Q: What does r2SCAN meta-GGA give for CdAl₂SiO₆ (C2/c)?
A: The EFG Vzz (Si) is -2.09 ×10²¹ V/m² and the EFG asymmetry parameter η at the Si site is 0.34.

Q: What does r2SCAN meta-GGA give for Ru₂GeP (P2₁/c)?
A: The g(EF) is 0.28 per eV per atom.

Task: estimate the r²SCAN+U result for NaFeP₂O₈ (P1̄).
Answer: hole effective mass at 16° from the a* axis 2.3 m_e, hole effective mass along a direction 11° from [11̄1̄] 2.7 m_e and hole effective mass along a direction 8° from [011̄] 9.0 m_e

Task: estimate the r2SCAN meta-GGA result for Li2RhAl (F-43m).
Answer: electron occupation of the 4d subshell per rhodium atom 8.7, barycentre of the filled part of the Rh 4d band referenced to the Fermi energy -2.31 eV, electron occupation of the 3p subshell per aluminum atom 2.3 and barycentre of the filled part of the Al 3p band referenced to the Fermi energy -2.59 eV